Simulation summary

Ca2VN3 (C2/c); DFT-r2SCAN; crystallographic density Dx 3.43 g/cm^3; decomposition energy (negative if stable) -144 meV per atom; E_coh per atom 5.28 eV atom⁻¹
KSc3In2Se2S4 (C2/m); r²SCAN+rVV10; crystallographic density Dx 4.09 g/cm^3; decomposition energy (negative if stable) 50 meV per atom; E_coh per atom 4.69 eV atom⁻¹
Cu₇Zr₁₆N₁₆Se₁₂ (Pm, monoclinic); DFT-r2SCAN; crystallographic density Dx 6.44 g/cm^3; decomposition energy (negative if stable) 38 meV per atom; E_coh per atom 5.90 eV atom⁻¹; D(EF) 0.07 per eV per atom
CsKC4Bi3Se (Pm); r²SCAN+rVV10; crystallographic density Dx 5.89 g/cm^3; decomposition energy (negative if stable) 129 meV per atom; E_coh per atom 4.56 eV atom⁻¹; D(EF) 0.08 per eV per atom
ordered Hg₀.₂₅Cd₀.₇₅Te₂ (R-3, rhombohedral); r²SCAN+rVV10; crystallographic density Dx 6.97 g/cm^3; decomposition energy (negative if stable) 57 meV per atom; E_coh per atom 2.29 eV atom⁻¹
SrZr₂N₃ (P-3m1, trigonal); DFT-r2SCAN; crystallographic density Dx 6.34 g/cm^3; decomposition energy (negative if stable) -9 meV per atom; E_coh per atom 6.29 eV atom⁻¹; D(EF) 0.22 per eV per atom
MnCu₃Sb₂ (P4mm, tetragonal); DFT-r2SCAN; crystallographic density Dx 7.91 g/cm^3; decomposition energy (negative if stable) 67 meV per atom; E_coh per atom 3.34 eV atom⁻¹; D(EF) 0.27 per eV per atom
Ag₅V₂O₈ (P-4, tetragonal); DFT-r2SCAN; crystallographic density Dx 5.79 g/cm^3; decomposition energy (negative if stable) 53 meV per atom; E_coh per atom 4.36 eV atom⁻¹; D(EF) 0.36 per eV per atom
Pr4Ru3Rh12Hg9B8 (C2/m); DFT-r2SCAN; crystallographic density Dx 10.99 g/cm^3; decomposition energy (negative if stable) 19 meV per atom; D(EF) 0.35 per eV per atom
Si7O4N2 (P21); DFT-r2SCAN; crystallographic density Dx 2.55 g/cm^3; decomposition energy (negative if stable) 90 meV per atom; E_coh per atom 5.77 eV atom⁻¹
Ru₇RhB₁₆ (Imm2, orthorhombic); DFT-r2SCAN; crystallographic density Dx 7.57 g/cm^3; decomposition energy (negative if stable) 26 meV per atom; E_coh per atom 6.47 eV atom⁻¹; D(EF) 0.25 per eV per atom
TiVO₄(OH) (P2₁/c, monoclinic); r²SCAN+U+rVV10; crystallographic density Dx 3.25 g/cm^3; decomposition energy (negative if stable) 4 meV per atom
LiSnP (P6₃mc, hexagonal); r²SCAN+rVV10; crystallographic density Dx 3.93 g/cm^3; decomposition energy (negative if stable) 53 meV per atom; E_coh per atom 3.24 eV atom⁻¹
Li2IrO3 (P-1); DFT-r2SCAN; crystallographic density Dx 7.91 g/cm^3; decomposition energy (negative if stable) -5 meV per atom; E_coh per atom 4.69 eV atom⁻¹
Cu₂₉Se₁₆ (Pm, monoclinic); DFT-r2SCAN; crystallographic density Dx 6.70 g/cm^3; decomposition energy (negative if stable) 44 meV per atom; E_coh per atom 3.53 eV atom⁻¹; D(EF) 0.34 per eV per atom
Rb₅LiPu₆Cl₃₆ (R3, rhombohedral); r²SCAN+U; crystallographic density Dx 3.26 g/cm^3; decomposition energy (negative if stable) 63 meV per atom